DFT results

PbCd2SeTe2 (Cm, No. 8); LDA; harmonic mean of the directional hole effective masses: 0.570 m_0
Al5AgSe8 (F-43m, No. 216); r2SCAN; harmonic mean of the directional hole effective masses: 0.793 m_0; maximum phonon frequency at Γ (simulation cell): 384.9 cm^-1
RaSrSeTe (R3m, No. 160); SCAN; harmonic mean of the directional hole effective masses: 0.490 m_0
Cs3ReO4 (I-42m, No. 121); LDA; harmonic mean of the directional hole effective masses: 2.104 m_0; Voigt–Reuss–Hill shear modulus: 12.84 GPa; Young's modulus E in the Hill approximation: 34.42 GPa; elastic stiffness c11: 76.70 GPa; elastic stiffness c12: 34.52 GPa
WMo2STe2Se3 (Cm, No. 8); rVV10; harmonic mean of the directional hole effective masses: 1.077 m_0; Voigt–Reuss–Hill shear modulus: 27.67 GPa; Young's modulus E in the Hill approximation: 69.01 GPa; maximum phonon frequency at Γ (simulation cell): 360.1 cm^-1; ΔE_mix vs. Cm WMo2SSe5 and Cm WMo2STe5: 1.987 meV atom⁻¹; Poisson's ratio (Voigt–Reuss–Hill average): 0.247
Ca2MgH6 (P-3m1, No. 164); OFR2; harmonic mean of the directional hole effective masses: 0.414 m_0
MgBeSe2 (I-42d, No. 122); LDA; harmonic mean of the directional hole effective masses: 0.464 m_0
K2Li2SnSe4 (C2/m); r2SCAN (remark: doubtful); harmonic mean of the directional hole effective masses: 0.724 m_0
CaAl2Te4 (Cccm, No. 66); PBEsol; harmonic mean of the directional hole effective masses: 0.439 m_0; Voigt–Reuss–Hill shear modulus: 16.68 GPa; Young's modulus E in the Hill approximation: 42.16 GPa; Poisson's ratio (Voigt–Reuss–Hill average): 0.264; polycrystalline longitudinal sound velocity: 3.323 km s⁻¹; transverse acoustic velocity vT in polycrystalline form: 1.881 km s⁻¹
AgBiOSe (P4/nmm, No. 129); r2SCAN; harmonic mean of the directional hole effective masses: 0.457 m_0
K2TlAsCl6 (R3, No. 146); AK13; harmonic mean of the directional hole effective masses: 0.546 m_0
CdBe2S2Se (C222, No. 21); GLLB-SC (remark: doubtful); harmonic mean of the directional hole effective masses: 0.495 m_0